## reaction between adsorbed cyclo[C(CH(CH3)2)CHCC(CH3)(O)CHCH] and adsorbed O that yields adsorbed cyclo[C(CH(CH2)(CH3))CHCC(CH3)(O)CHCH] and OH on Ru(10-15)
optB88-vdW//rev-vdW-DF2 results
remark: the same calculation in rev-vdW-DF2 missed its lab check
activation barrier from the separately adsorbed reactants: 1.45 eV

## reaction CH3C(CH3)N* + O* → CH3C(CH2)N* + OH* on the Mo(321) surface
RPBE//rev-vdW-DF2 results
activation barrier from the separately adsorbed reactants: 1.37 eV